Calculated properties

- titanium(IV) oxide-II, +0.5% biaxial strain in the (010) plane: PBEsol energy relative to the unstrained cell 0.485 meV/atom, mean in-plane stress, positive in tension 1.813 GPa
- scandium orthotantalate (ScTaO4) (space group P21, No. 4), -0.5% uniaxial strain along [100]: PBE energy relative to the unstrained cell 0.256 meV/atom, uniaxial stress, positive in tension -1.216 GPa
- osbornite (titanium(III) nitride), +2% biaxial strain in the (001) plane, other dimensions held: GFN1-xTB (tight binding) energy relative to the unstrained cell 13.04 meV/atom, mean in-plane stress, positive in tension 9.666 GPa
- Ti4Ta3VC8 (space group C2/m), -1.2% uniaxial strain along [001]: PBE energy relative to the unstrained cell 2.410 meV/atom, uniaxial stress, positive in tension -5.845 GPa